DFT results

DFT (LDA) run on SrZn2AlSi (space group I4mm), (100) surface, 6.4 Å film (remark: doubtful: it includes the strain energy of another functional's geometry) finished: E_surf = 1.3 J/m²
hybrid DFT (HSE06) run on SrAg₃Ga (space group #107), (100) surface plane, 4.7 Å film (remark: doubtful: it includes the strain energy of another functional's geometry) finished: E_surf = 0.7 J/m²